dehydrated amorphous SiO2 with strained, exposed Si sites and 1.4 free OH/nm², O atom (in C4H8O; bonded to C, and to Si of the surface) of reacted butanal (inserted into a surface Si-O bond), adsorbed at a surface density of 0.69 × 10¹⁴ per cm² | PBEsol ΔSCF on r2SCAN+rVV10 geometries (remark: its lab check passed, but had no case like this; one small patch, and a learned potential made the glass; the surface is metastable, as it has a lower form; other products may be lower) | O 1s binding energy (referenced to the vacuum level of the adsorbate-free surface, calibrated to one measured line) 538.09 eV | oxygen 1s core-electron binding energy shift (ΔCEBE) from the same level in the substrate -0.08 eV
Ir(111)-(2×2) with 0.25 ML of O in fcc sites, surface O atom (bonded to H and 2 Ir; 0.4 Å above the adsorbate-free surface's top heavy atom) beside the adsorbed product of the step Ru(EtCp)2 → C14H17Ru* + H* (Ru(EtCp)2 dissociates at a C-H bond of an ethyl's CH3), adsorbed at a surface density of 0.98 × 10¹⁴ per cm² | r2SCAN ΔSCF on r2SCAN+rVV10 geometries (remark: its lab check passed, but had no case like this; the product may have lower forms) | binding energy of the O 1s photoemission line (zero at the Fermi level, calibrated using one measured line) 530.57 eV
hydroxylated m-HfO2(-111) with terminal and bridging OH coverages of 2.3 and 2.3 nm⁻², O atom (bonded to H and C, and to Hf of the surface; donating an H bond to O) of intact adsorbed iPrOH, adsorbed at a surface density of 0.76 × 10¹⁴ per cm² | HSE06 ΔSCF on r2SCAN+rVV10 geometries (remark: its lab check passed, but had no case like this) | O 1s binding energy (referenced to the vacuum level of the adsorbate-free surface, calibrated to one measured line) 537.63 eV | oxygen 1s core-electron binding energy shift (ΔCEBE) from the same level in the substrate 2.44 eV
clean α-Al2O3(0001) slab, surface O atom (bonded to 5 Al; 2.2 Å below the adsorbate-free surface's top heavy atom; one of 2 alike) beside reacted AlMe3 (split into CH3Al (on O) and 2 × CH3 (on Al)), adsorbed at a surface density of 0.73 × 10¹⁴ per cm² | HSE06 ΔSCF on r2SCAN+rVV10 geometries (remark: its lab check passed, but had no case like this; other products may be lower) | O 1s binding energy (referenced to the vacuum level of the adsorbate-free surface, calibrated to one measured line) 535.63 eV | oxygen 1s core-electron binding energy shift (ΔCEBE) from the same level in the substrate 0.39 eV
F-terminated Si(100)-(2×1) (one F per dimer atom), O atom (in C7H5CoO2; bonded to C, and to Si of the surface) of reacted CoCp(CO)2 (inserted into a surface Si-Si bond), adsorbed at a surface density of 0.85 × 10¹⁴ per cm² | PBEsol ΔSCF on r2SCAN+rVV10 geometries (remark: its lab check passed, but had no case like this; other products may be lower) | O 1s binding energy (referenced to the vacuum level of the adsorbate-free surface, calibrated to one measured line) 538.15 eV
bare Ru(0001), O atom (in CO; bonded to C) of reacted RuCpEt(CO)2 (split into C8H10ORu (on Ru) and CO (on Ru)), coverage 0.99 per nm² | PBEsol ΔSCF on r2SCAN+rVV10 geometries (remark: its lab check passed, but had no case like this; other products may be lower) | binding energy of the O 1s photoemission line (zero at the Fermi level, calibrated using one measured line) 530.34 eV
bare MgO(100), O atom (bonded to Mo, and to Mg of the surface; O-Mo 1.71 Å, O-surface Mg 2.18 Å) of intact adsorbed MoO2Cl2, coverage 0.71 per nm² | PBEsol ΔSCF on r2SCAN+rVV10 geometries (remark: its lab check passed, but had no case like this; a bond of the surface opens; less sure, as electrons probably drifted into a level that the hole pulls down) | O 1s binding energy (referenced to the vacuum level of the adsorbate-free surface, calibrated to one measured line) 535.83 eV | oxygen 1s core-electron binding energy shift (ΔCEBE) from the same level in the substrate 1.79 eV
gaseous nitric acid (HNO3), O atom (bonded to N; one of 2 alike), free molecule | HSE06 ΔSCF on r2SCAN+rVV10 geometries | O 1s XPS binding energy on the vacuum scale with single-line experimental calibration 540.56 eV | XPS chemical shift of O 1s vs. O bonded to 2 H in H2O(g) 0.66 eV